DFT results

* CoCrP<sub>2</sub> (010) [P2<sub>1</sub>/m, no. 11], t<sub>film</sub> = 6.1 Å: PBEsol surface energy per unit area 2.3 J m⁻²
* pseudobrookite magnesium dititanate, P<sub>O</sub> center (next to 1 Mg and 3 Ti), 1 out of 30: HSE06 ΔE<sub>sub</sub> 8.0 eV
* In<sub>2</sub>PtY<sub>6</sub> [P-62m, no. 189], neutral V<sub>In</sub> center, pure-element reservoirs, 27-atom supercell: PBEsol formation energy E<sub>f</sub> 2.3 eV
* Pt<sub>5</sub>S<sub>5</sub>Se<sub>4</sub>Te [P3m1, no. 156], neutral O<sub>i</sub> center, pure-element reservoirs, 45-atom supercell: PBEsol (remark: doubtful: it includes the strain energy of another functional's geometry) formation energy E<sub>f</sub> -1.3 eV